Task: estimate the HSE06 result for the complex formed by silicon at the zirconium position and aluminum at the zirconium position (SiZr–AlZr) in baddeleyite (zirconium oxide) (charge 0, spin 1/2, about C1 symmetry, nucleus: O with 1 Si at 1.66 Å and 2 Zr at 2.21 to 2.78 Å, 2.12 Å from the atom with the most spin) (remark: a lower, rearranged state exists).
Answer: spin-up minus spin-down p occupation in the atom's PAW sphere 0.323 electrons

Task: estimate the HSE06 result for the complex formed by scandium at the aluminum position and boron at the aluminum position (ScAl–BAl) in wurtzite aluminium nitride (charge +1, spin 1/2, about Cs symmetry, nucleus: N with 1 B at 1.48 Å, 2 Al at 1.93 Å and 1 Sc at 2.12 Å, 3.25 Å from the atom with the most spin).
Answer: spin-up minus spin-down p occupation in the atom's PAW sphere 0.016 electrons

Task: estimate the HSE06 result for the complex formed by beryllium at the boron position and beryllium at the boron position (BeB–BeB) in h-boron nitride (P6₃/mmc, no. 194) (at the measured lattice, charge +1, spin 3/2, about C1 symmetry, nucleus: N with 2 B at 1.42 to 1.44 Å and 1 Be at 1.57 Å, 2.75 Å from the atom with the most spin).
Answer: spin-up minus spin-down p occupation in the atom's PAW sphere 0.234 electrons

Q: What does HSE06 give for La on Hf's site in HfSiO4 (I41/amd) (charge +1, spin 1, about C1 symmetry, nucleus: O with 1 Si at 1.60 Å, 1 Hf at 2.12 Å and 1 La at 2.44 Å, 2.41 Å from the atom with the most spin) (remark: the defect's images may have set the spin's place)?
A: The spin-up minus spin-down p occupation in the atom's PAW sphere is 0.082 electrons.